Calculated properties

fluorinated monoclinic ZrO2(-111) surface at a F coverage of 18.0 nm⁻², top Zr atom (originally bonded to 6 F; already out on the surface, 6.4 Å from its lattice site) carrying 3 HCOO (the surface has 3 F fewer), restructured surface, 1.33 nm² supercell
functional: r2SCAN+rVV10
remark: includes a rearrangement of the surface; the surface has many rebuilt forms, and lower ones may exist; the surface is metastable, as it has a lower form
Bader charge of the Zr atom: 2.82 e
total net charge on the ligands (Bader): -1.96 e
outward displacement of the Zr atom: -1.10 angstrom
d_min(Zr–surface): 2.15 angstrom
number of bonds anchoring the zirconium atom to the surface that remain: 3